OsAs4 (C2221, no. 20) was studied in HSE, where its calculated E_g equals 1.05 eV. Within r²SCAN, Ni3PdSi4 (Pm, no. 6) is found to have a shear modulus G of 81 GPa and a Young modulus of 212 GPa.